r²SCAN run on Ga2Au8Y (C2/m) finished: resistivity–mean free path product along the worst axis = 27.2 ×10⁻¹⁶ Ω m²
r2SCAN+rVV10 run on Bi3Ni (P2_1/m) finished: resistivity–mean free path product along the worst axis = 30.9 ×10⁻¹⁶ Ω m²
r²SCAN run on Pt12PdFe3 (P4/mmm) finished: resistivity–mean free path product along the worst axis = 15.2 ×10⁻¹⁶ Ω m², spin polarisation of the current = 12 %
r²SCAN run on Nb6Ta (I4/mmm) finished: resistivity–mean free path product along the worst axis = 5.13 ×10⁻¹⁶ Ω m²
r²SCAN run on Zr5N2 (C2/c) finished: resistivity–mean free path product along the worst axis = 32.0 ×10⁻¹⁶ Ω m²
r²SCAN run on Sc3Sb2Se (Immm) finished: resistivity–mean free path product along the worst axis = 23.0 ×10⁻¹⁶ Ω m²
r²SCAN run on MnZr3Hf3Sb2 (P-62m) finished: resistivity–mean free path product along the worst axis = 156 ×10⁻¹⁶ Ω m²
r²SCAN run on ScRu3B4 (Cmcm) finished: resistivity–mean free path product along the worst axis = 82.5 ×10⁻¹⁶ Ω m²
r²SCAN run on SnPtZr (P6_3mc) finished: resistivity–mean free path product along the worst axis = 134 ×10⁻¹⁶ Ω m²
r²SCAN run on Cr4Nb2Ge3C3 (C2/c) finished: resistivity–mean free path product along the worst axis = 33.4 ×10⁻¹⁶ Ω m²
r²SCAN run on Pb2InAuCa4 (R-3m) finished: resistivity–mean free path product along the worst axis = 159 ×10⁻¹⁶ Ω m²
r²SCAN run on Ni4ScSi (Cmmm) finished: resistivity–mean free path product along the worst axis = 12.9 ×10⁻¹⁶ Ω m²
r²SCAN run on Al3Ir2NiTiHf2 (Amm2) finished: resistivity–mean free path product along the worst axis = 216 ×10⁻¹⁶ Ω m²
r²SCAN run on Pt9FeV2 (P4/mmm) finished: resistivity–mean free path product along the worst axis = 38.1 ×10⁻¹⁶ Ω m²
r²SCAN run on TaCuSi (Pnma) finished: resistivity–mean free path product along the worst axis = 64.3 ×10⁻¹⁶ Ω m²
r²SCAN run on Zn3Ag8La3 (C2/m) finished: resistivity–mean free path product along the worst axis = 22.1 ×10⁻¹⁶ Ω m²